## TiSnS4 (space group Cm)
PBE+D3(BJ) results
volume: 20.7 Å^3/atom

## Pd2AuAgZn2 (space group P-6m2)
SevenNet-l3i5 (machine-learned potential) results
formation enthalpy: -0.30 eV per atom